- CuGaNi2Zn2 (001) (#123), spin polarisation off: DFT (r2SCAN) surface energy per unit area 1.54 J/m^2
- In3N13P6 (12-32) (#160): DFT (r2SCAN) (remark: may be polar) surface energy per unit area 1.92 J/m^2